YNiAl2 (P4/mmm) by r2SCAN meta-GGA → volume 18 Å³/atom
Al2Te5 (Cmc21) by rVV10 → volume 34 Å³/atom
CdZnSi2Sb4 (I-4) by HSE06 hybrid DFT → volume 29 Å³/atom
CsK2LiCl4 (Cmmm) by r2SCAN meta-GGA → density 2.525 g/cm³, mean distance to the nearest neighbour 2.931 Å, lattice constant a 8.919 Å, lattice constant b 12.31 Å, lattice constant c 4.312 Å, mean distance from K to its 6 nearest neighbours 3.115 Å
NiSe (R-3m) by r²SCAN+rVV10 → density 6.470 g/cm³, mean distance to the nearest neighbour 2.301 Å, lattice constant a 3.664 Å, lattice constant c 18.23 Å, mean distance from the Se site to its 4 nearest neighbours 2.313 Å [observed: NiSe (mäkinenite (γ), R3m): density = 7.22 g/cm³ (calculated from X-ray cell)]
GdIr2Ga2 (I4/mmm), uniaxially strained by -1% along [001] by HSE06 hybrid DFT → density of states within about 0.2 eV of the Fermi level 0.381 states/eV per atom, spin polarisation near the Fermi level -13.34 %, largest spin moment on one atom 7.147 μB, energy relative to the unstrained cell 0.956 meV/atom, uniaxial stress, positive in tension -1.684 GPa
Al3BN2Sb2 (Cm) by r2SCAN meta-GGA (remark: without LO-TO splitting) → highest zone-center phonon 783 cm-1
Mn2FeIn (F-43m), on the lattice of Mn2FeAl by MS-B86bl → magnetic moment 1.7 μB/atom
RbScO2 (P63/mmc) by DD-RSH-CAM → theoretical smallest direct gap 7.058 eV
PdSnBi2 (Cmmm), on the lattice of PdSnSb2 by HSE06 hybrid DFT → lowest optical phonon at the zone centre (negative if imaginary) 30.77 cm⁻¹
CaHfGeO5 (C2/c), (001) biaxial strain, ε = +1% by DFT (PBEsol) → energy relative to the unstrained cell 1.659 meV/atom, mean in-plane stress, positive in tension 1.989 GPa
LaPd5Al2 (I4/mmm) by HSE06 hybrid DFT → theoretical band gap 0.0 eV